Computed values

formula  symmetry  system  theory  remark  result
indium gallium zinc oxide (InGaZnO4)  P2/m  H_{i}-v_{In} complex, cation-ordered model, 6-fold O-coordinated In site, mean neighbour distance 2.19 Å, spin moment 1 μB at charge -1 and 0 μB at charge -2  HSE06  from an extrapolated curve; such barriers missed their lab check, and real ones can be far lower  Marcus barrier for electron capture in charge state -1 0.09 eV; Eb,p (classical, CC diagram, q = -2 before capture) 0.02 eV; hole capture barrier from Marcus theory (initial charge state -2) 0.00 eV
diamond cubic elemental silicon  -  Se_{Si}-Au_{Si} complex, total magnetic moment 2 μB for q = +1 and 1 μB for q = 0  r2SCAN  the spin is unsure; the carrier changes its orbital on the way; such barriers missed their lab check, and real ones can be far lower  Marcus barrier for electron capture in charge state +1 0.20 eV; hole capture barrier from Marcus theory (initial charge state 0) 0.08 eV
wurtzite gallium mononitride  P6_3mc  v_{N}-Al_{Ga} complex, total magnetic moment 0 μB for q = +3 and 1 μB for q = +2  HSE06  one charge is never the lowest (negative U); the pair isn't bound at some charges; such barriers missed their lab check, and real ones can be far lower  Marcus barrier for electron capture in charge state +3 0.66 eV; Eb,p (classical, CC diagram, q = +2 before capture) 0.03 eV; hole capture barrier from Marcus theory (initial charge state +2) 0.03 eV
4H-carborundum  -  H_{i}-v_{C} complex, h configuration on the C sublattice, M(q = +2) = 1 μ_B, M(q = +1) = 0 μ_B, with the q = +1 state metastable  HISS  one charge is never the lowest (negative U); other motions may carry the capture; such barriers missed their lab check, and real ones can be far lower  Marcus barrier for electron capture in charge state +2 1.05 eV
bixbyite diindium trioxide  -  N_{i}, total magnetic moment 2 μB for q = +1 and 1 μB for q = 0  r2SCAN  the host also self-traps holes; from an extrapolated curve; such barriers missed their lab check, and real ones can be far lower  hole capture barrier from Marcus theory (initial charge state 0) 0.06 eV
monoclinic hafnium(IV) oxide  -  H_{i}-Mg_{Hf} complex, μ_tot(q = -2) = 1 μB, μ_tot(q = -3) = 0 μB, q = -2 in a metastable atomic configuration  r2SCAN  one charge is never the lowest (negative U); the pair isn't bound at some charges; one vibration describes it poorly; the host also self-traps holes; from an extrapolated curve; such barriers missed their lab check, and real ones can be far lower  hole capture barrier from Marcus theory (initial charge state -3) 0.01 eV
monoclinic ZrO2  P21/c  La on Zr's site, net spin 1 μB at charge 0 and 0 μB at charge -1  HSE06  the same atoms are lower as another defect; from an extrapolated curve; such barriers missed their lab check, and real ones can be far lower  Marcus barrier for electron capture in charge state 0 1.87 eV
HfZrO4  Pc  Au on Hf's site, net spin 0 μB at charge +1 and 1 μB at charge 0  HISS  such barriers missed their lab check, and real ones can be far lower  Marcus barrier for electron capture in charge state +1 1.21 eV
cubic yttrium sesquioxide  -  v_{Y}, at the Y site with 6 O neighbors (average distance 2.28 Å), spin moment 0 μB in the -1 charge state and 1 μB in the -2 charge state, with the -2 charge state in a metastable structure  HISS  one charge is never the lowest (negative U); a lower electronic state was found; one vibration describes it poorly; the host also self-traps holes; from an extrapolated curve; such barriers missed their lab check, and real ones can be far lower  hole capture barrier from Marcus theory (initial charge state -2) 0.20 eV
quartz (silicon(IV) oxide)  P3_221  v_{O}-C_{Si} complex, μ_tot(q = +1) = 1 μB, μ_tot(q = 0) = 0 μB, q = 0 in a metastable atomic configuration  DD-r²SCAN  one charge is never the lowest (negative U); other motions may carry the capture; one vibration describes it poorly; such barriers missed their lab check, and real ones can be far lower  Marcus barrier for electron capture in charge state +1 0.24 eV
β-Si3N4  P63/m  B on Si's site next to Si on N's site, on the N site with 3 Si neighbours at a mean 1.73 Å, net spin 0 μB at charge 0 and 1 μB at charge -1  DD-r²SCAN  the same atoms are lower as another defect; one charge is never the lowest (negative U); such barriers missed their lab check, and real ones can be far lower  Marcus barrier for electron capture in charge state 0 0.13 eV
wurtzite zinc monoxide  P6_3mc  P_{O}, total magnetic moment 1 μB for q = +6 and 0 μB for q = +5  DD-r²SCAN  it has rearranged away from the named sites; the same atoms are lower as another defect; an unsure charge correction; such barriers missed their lab check, and real ones can be far lower  Marcus barrier for electron capture in charge state +6 0.57 eV; Eb,p (classical, CC diagram, q = +5 before capture) 0.08 eV; hole capture barrier from Marcus theory (initial charge state +5) 0.05 eV